First-principles data

In6Se5S (space group P3m1, no. 156), zinc replacing indium (site 2 of 6), 1 in 18
functional: r2SCAN+D3(BJ)-ATM
remark: doubtful
total magnetic moment per cell: 0.125 μ_B
max. atomic spin moment m_s: 0.013 μ_B

Ti6C3SO (space group C2, no. 5)
functional: r²SCAN
formation energy per atom: -1.42 eV/atom

L10 AuCu, indium replacing gold, 1 in 16
functional: rMS-RPBEl
density of states N(E) averaged over approximately E_F ± 0.4 eV: 0.300 states/eV per atom

TiZn (space group P4/mmm, no. 123)
functional: r²SCAN
average volume per atom: 15.2 Å3/atom

Mn3Ni (space group I4/mmm, no. 139), (100) facet, 3.5 Å film
functional: PBEsol+SOC
max. atomic spin moment m_s: 3.786 μ_B
maximum absolute site-resolved orbital moment m_orb: 0.041 μ_B

IrTe5 (space group C2/m, no. 12), (010) facet, 8.1 Å film
functional: HSE06
WF: 4.98 eV

NaPrTiO4 (space group P4/nmm)
functional: PBEsol+U
max. atomic spin moment m_s: 1.908 μ_B

Ge8Si5C3 (space group Cm), neutral C vacancy (site 1 of 3), 48-atom cell
functional: GFN1-xTB (tight binding)
density of states N(E) averaged over approximately E_F ± 0.4 eV: 0.194 states/eV per atom